Calculated properties

Within r2SCAN+rVV10, the reaction [C6H5N]H* + Hf(NMe2)4 → [C6H5N]Hf(NMe2)3* + HNMe2 (Hf(NMe2)4 = tetrakis(dimethylamido)hafnium) at a full inhibitor layer of aniline (bound by aniline → C6H6N* + ½ H2; 2.7 per nm²) on bare (110) face of tungsten (surface cell area 1.48 nm²) is found to have a shorter of the two reacting H-N distances at the TS of 1.25 Å, a longer forming-or-breaking H-N distance at the TS of 1.40 Å, a shorter of the two reacting Hf-N distances at the TS of 2.35 Å and a longer forming-or-breaking Hf-N distance at the TS of 2.36 Å.

The reaction HfCpCl3 → Hf(C5H5)Cl2* + Cl* (HfCpCl3 = trichloro(cyclopentadienyl)hafnium) on bare (0001) face of cobalt (0.84 nm² supercell, gas pressure 10 Pa) was studied in transition-state theory on optB88-vdW//r2SCAN+rVV10 (remark: r2SCAN+rVV10 missed its lab check on sticking probabilities), where its Arrhenius activation energy Ea with the adsorbed state as initial state, T = 250 °C equals 0.00 eV, its log10 of the rate constant from the adsorbed state in s⁻¹ at 250 °C equals 12.4, its decadic logarithm of the reverse reaction rate constant, k in s⁻¹, at 250 °C equals 9.8 and its log₁₀ of the forward reaction rate per surface site (s⁻¹) at 250 °C, back reaction ignored equals 4.1.

Within r2SCAN+rVV10, the reaction [C2H6N]* + MoCl5 → Cl* + [C2H6N]MoCl4 at a full inhibitor layer of (dimethylamino)trimethylsilane (bound by SiMe3(NMe2) + F* → C2H6N* + SiC3H9F; 2.5 per nm²) on a-HfO₂ surface covered with fluorine at 6.7 atoms/nm² (surface cell area 1.19 nm²) (remark: not checked against measurements; an unconfirmed saddle; one patch of a glass that a learned potential made; the slab has a lower form) is found to have a ΔE‡ relative to the separated reactants of -0.55 eV and an activation energy from the adsorbed state of 0.41 eV.

The initial uptake of MoF6 with no inhibitor on bare Mo(110) versus hydroxylated wurtzite ZnO(0001), with 5.6 bridging OH per nm² (precursor at 10 Pa) was studied in transition-state theory on r2SCAN+rVV10 (no better than guessing on published processes) (remark: this method missed its lab check on sticking probabilities; first steps on ideal surfaces, not a film's selectivity; this approach missed its lab check on selectivity; uptake on Mo(110) may be too high; uptake on ZnO may be too high), where its base-10 logarithm of the uptake rate on Mo(110) relative to ZnO at 250 °C equals 0.0, its base-10 logarithm of the uptake rate on Mo(110) relative to ZnO at 400 °C equals 0.0 and its base-10 logarithm of the uptake rate on Mo(110) relative to ZnO at 550 °C equals 0.0.

The reaction Mo(NMe2)3* + H2 → MoH(NMe2)2* + HNMe2 on AlN(0001), with NH2 on three in four of the top Al atoms and NH3 on the rest, carrying the product of N-H* + Mo(NMe2)4 → N-Mo(NMe2)3* + HNMe2 (1.00 nm² supercell, gas pressure 10 Pa) was studied in transition-state theory on rev-vdW-DF2//r2SCAN+rVV10 (remark: not checked against measurements; its electronic state is in doubt; the polar slab has an unscreened field; the precursor's own reaction is doubtful; the reference surface relaxed to a lower form), where its Arrhenius activation energy Ea with the adsorbed state as initial state, T = 250 °C equals 1.23 eV, its log10 of the rate constant from the adsorbed state in s⁻¹ at 250 °C equals -1.9 and its log10 of the reaction probability per surface collision at 250 °C equals -14.3.

Within r2SCAN+rVV10, the reaction O-H* + AlHMe2 → O-AlHMe* + CH4 (AlHMe2 = hydridodimethylaluminium) at a full inhibitor layer of (dimethylamino)trimethylsilane (bound by SiMe3(NMe2) + H* → SiC3H9* + C2H7N; 0.7 per nm²) on SiOCH, modeled as methylated amorphous SiO₂ with 2.8 Si-CH₃ and 1.4 OH per nm² (surface cell area 1.45 nm²) (remark: one patch of a glass that a learned potential made; the slab may have a lower form) is found to have a d(H–C) of the reacting pair at the TS of 1.55 Å, a d(Al–O) of the reacting pair at the TS of 1.94 Å, a d(O–H) of the reacting pair at the TS of 1.16 Å and a d(Al–C) of the reacting pair at the TS of 2.07 Å.

Within transition-state theory on rev-vdW-DF2//r2SCAN+rVV10, the reaction HfCp2Me2 → C12H15Hf* + H* (by C-H scission; HfCp2Me2 = bis(cyclopentadienyl)dimethylhafnium) at a full inhibitor layer of acetylacetone (enol) (bound by Hacac → C5H7O2* + ½ H2; 2.5 per nm²), less one molecule per cell, on bare Ru(0001) (1.57 nm² cell, gas at 10 Pa) (remark: not checked against measurements; assumes that the H is carried off; with estimated vibrations) is found to have a log10 of the net rate per site in s⁻¹ at 150 °C, ignoring competing reactions of 0.2, a log10 of the net rate per site in s⁻¹ at 250 °C, ignoring competing reactions of -0.5 and a log10 of the net rate per site in s⁻¹ at 350 °C, ignoring competing reactions of -1.0.

The reaction O-H* + Ru(PhEt)(Et-chd) → O-Ru(Et-chd)(PhEt·H)* (Ru(PhEt)(Et-chd) = (1-ethyl-1,4-cyclohexadiene)(ethylbenzene)ruthenium) on amorphous InGaZnO₄ with 6.9 OH per 100 Å² of surface (1.16 nm² supercell, gas pressure 10 Pa) was studied in transition-state theory on rev-vdW-DF2//r2SCAN+rVV10 (remark: this method missed its lab check on sticking probabilities; a higher saddle may lie on the way; a lower path may exist; an unconfirmed saddle; crowded by its periodic images; from a constrained structure, not a true saddle; one patch of a glass that a learned potential made; the slab has a lower form; with estimated vibrations), where its log10 of the rate constant from the adsorbed state in s⁻¹ at 250 °C equals 0.4.